DFT results

Compound & System & Functional & Remark & Result \\
\hline
reaction Rh(C2H4)2(Cp)* → Rh(C2H4)2* + (Cp)* on Rh(111) precovered with 7.6 CO per nm² & 1.57 nm² surface supercell & rev-vdW-DF2 & DFT didn't follow the whole path & transition-state Rh–C bond length for the bond being broken 2.26 Å; rigid-slab imaginary frequency at the first-order saddle point, given as a positive number 36 1/cm; net atomic Bader charges summed over the adsorbate in the transition state 0.57 e; ZPE correction to the forward barrier -0.03 eV \\
amorphous oxide of Ga and Zn in the atomic ratio 2:1 & O atom (bonded to 1 Ga and 2 Zn at 1.81 to 1.94 Å), sample 4, generated by quenching, no defect introduced & LAK on r²SCAN geometries & such values missed their lab check; a learned potential made the glass & oxygen-17 quadrupolar coupling C_Q 4.90 MHz \\